{"formula": "monoclinic PdNi3Ge2Si2", "sg": "Pm", "case": "+2% biaxial strain in the (001) plane", "xc": "GGA-PBE", "calculated band gap [eV]": 0.00}